{"formula": "amorphous Ga-Zn oxide (Ga:Zn = 1:5)", "case": "O atom (bonded to 1 Ga and 3 Zn; 2.68 Å from the defect) at an O vacancy holding two H (charge 0; as two H on metals; the missing O was bonded to 2 Ga and 1 Zn; nearest metals Ga at 1.7 Å, Zn at 1.9 Å, Ga at 2.9 Å, Zn at 3.4 Å and Zn at 3.6 Å)", "xc": "r²SCAN", "remark": "not checked against measurements; a learned potential made the glass; includes a lasting rearrangement of the glass; with the core hole its sign may differ", "initial-state O 1s binding-energy shift (relative to its element's mean in the defect-free film) [eV]": -0.24, "initial-state O 1s binding-energy shift (relative to the same atom without the defect) [eV]": -0.81}
{"formula": "amorphous mixed oxide of indium, gallium and zinc in the atomic proportions 2:1:1", "case": "O atom (bonded to 3 In and 1 Zn; 3.36 Å from the defect) at an O vacancy (charge +2; the missing O was bonded to 3 In and 1 Zn; nearest metals In at 2.2 Å, In at 2.6 Å, Zn at 2.7 Å, In at 2.7 Å and In at 3.3 Å)", "xc": "r²SCAN", "remark": "not checked against measurements; a learned potential made the glass; includes a lasting rearrangement of the glass; without the cell's charged background, about 0.2 eV higher per unit of positive charge; with the core hole its sign may differ", "initial-state O 1s binding-energy shift (relative to its element's mean in the defect-free film) [eV]": 0.17, "initial-state O 1s binding-energy shift (relative to the same atom without the defect) [eV]": 0.06}
{"formula": "a-In-Zn-O (cation ratio In:Zn = 2:1)", "case": "O atom (bonded to 4 In; 3.06 Å from the defect) at an O vacancy holding one H (charge +1; as H on metal; the missing O was bonded to 4 In; nearest metals In at 2.1 Å, In at 2.2 Å, In at 2.6 Å, In at 3.0 Å and In at 3.5 Å)", "xc": "r²SCAN", "remark": "not checked against measurements; a learned potential made the glass; without the cell's charged background, about 0.2 eV higher per unit of positive charge; with the core hole its sign may differ", "initial-state O 1s binding-energy shift (relative to its element's mean in the defect-free film) [eV]": 0.10, "initial-state O 1s binding-energy shift (relative to the same atom without the defect) [eV]": 0.11}
{"formula": "amorphous mixed oxide of indium, gallium and zinc in the atomic proportions 1:1:4", "case": "O atom (bonded to 1 In and 3 Zn; 3.12 Å from the defect) at an O vacancy (charge 0; the missing O was bonded to 4 Zn; nearest metals Zn at 1.5 Å, Zn at 1.8 Å, Zn at 1.9 Å, Zn at 2.8 Å and Zn at 3.3 Å)", "xc": "r²SCAN", "remark": "not checked against measurements; a learned potential made the glass; with the core hole its sign may differ", "initial-state O 1s binding-energy shift (relative to its element's mean in the defect-free film) [eV]": -0.19, "initial-state O 1s binding-energy shift (relative to the same atom without the defect) [eV]": 0.10}
{"formula": "amorphous InGaZnO4 of low density (5.24 g/cm³)", "case": "O atom (of a hydroxyl; neighbours Zn at 1.97 Å (which has 4 O), In at 2.16 Å (3 O), In at 2.55 Å (6 O); H at 0.968 Å; 0.97 Å from the defect) at interstitial H (charge -1; as a hydroxyl; nearest metals Zn at 2.4 Å, In at 2.6 Å, In at 3.0 Å, Ga at 3.2 Å and Ga at 3.2 Å)", "xc": "r²SCAN", "remark": "not checked against measurements; a learned potential made the glass; metals trap two of the electrons, and in HSE06 such forms are almost never as stable as charge +1; includes a lasting rearrangement of the glass; without the cell's charged background, about 0.2 eV higher per unit of positive charge; with the core hole its sign may differ", "initial-state O 1s binding-energy shift (relative to its element's mean in the defect-free film) [eV]": 0.98, "initial-state O 1s binding-energy shift (relative to the same atom without the defect) [eV]": 1.59}
{"formula": "amorphous In-Ga oxide (In:Ga = 1:1)", "case": "O atom (bonded to 3 In and 1 Ga; 3.01 Å from the defect) at an O vacancy (charge 0; the missing O was bonded to 1 In and 3 Ga; nearest metals In at 1.5 Å, Ga at 1.6 Å, Ga at 2.7 Å, Ga at 2.7 Å and Ga at 3.1 Å)", "xc": "r²SCAN", "remark": "not checked against measurements; a learned potential made the glass; includes a lasting rearrangement of the glass; with the core hole its sign may differ", "initial-state O 1s binding-energy shift (relative to its element's mean in the defect-free film) [eV]": 0.59, "initial-state O 1s binding-energy shift (relative to the same atom without the defect) [eV]": -0.16}
{"formula": "amorphous In-Ga-Zn oxide (In:Ga:Zn = 3:1:1)", "case": "O atom (bonded to 2 In and 1 Ga; 3.80 Å from the defect) at an O vacancy holding one H (charge -1; as H on metal; the missing O was bonded to 2 In and 1 Zn; nearest metals Ga at 1.1 Å, Zn at 1.8 Å, Zn at 2.0 Å, In at 3.3 Å and Zn at 3.4 Å)", "xc": "r²SCAN", "remark": "not checked against measurements; a learned potential made the glass; it may ionize in a larger cell; metals trap two of the electrons, and in HSE06 such forms are almost never as stable as charge +1; without the cell's charged background, about 0.2 eV higher per unit of positive charge; with the core hole its sign may differ", "initial-state O 1s binding-energy shift (relative to its element's mean in the defect-free film) [eV]": -0.71, "initial-state O 1s binding-energy shift (relative to the same atom without the defect) [eV]": -0.16}
{"formula": "amorphous In-Ga-Zn oxide (In:Ga:Zn = 1:3:6)", "case": "O atom (bonded to 2 Ga and 2 Zn; 2.86 Å from the defect) at an O vacancy holding one H (charge +1; as H on metal; the missing O was bonded to 1 In, 1 Ga and 1 Zn; nearest metals Ga at 2.0 Å, Zn at 2.3 Å, In at 2.7 Å, Zn at 3.3 Å and Zn at 3.5 Å)", "xc": "r²SCAN", "remark": "not checked against measurements; a learned potential made the glass; includes a lasting rearrangement of the glass; without the cell's charged background, about 0.2 eV higher per unit of positive charge; with the core hole its sign may differ", "initial-state O 1s binding-energy shift (relative to its element's mean in the defect-free film) [eV]": 0.52, "initial-state O 1s binding-energy shift (relative to the same atom without the defect) [eV]": 0.06}